rev-vdW-DF2 gives a sheet of ScGe2SbS5 [P3m1] (1 layer) an electron effective mass of 1.19 m_e.